Q: What does DFT-PBEsol give for Zn3S2Se (P3m1) ((0001) plane strained biaxially by +1%)?
A: The strain normal to the (0001) plane is -0.631 %.

Task: estimate the DFT-PBE result for Ge2SSe (R-3m).
Answer: volume 21 Å³/atom